Computed values

Calculations on a (001) superlattice of rock-salt MgO and ZnO (1 and 1 cation planes in turn, stress-free) with HSE06 on r2SCAN+rVV10 geometries (remark: not checked against measurements) yield a formation energy from 0.5 MgO (rock salt) + 0.5 ZnO (wurtzite) of 125.2 meV per formula unit.